First-principles data

| formula | symmetry | case | method | mean transverse strain ε_trans [%] |
|---|---|---|---|---|
| magnesite (MgCO3) | R-3c | +1.2% uniaxial strain along [11-20] | PBE | -0.311 |